Calculated properties

| crystal | theory | density of states within about 0.2 eV of the Fermi level [states/eV per atom] |
|---|---|---|
| α-ThSi2-type LaSi₂ | HSEsol | 0.380 |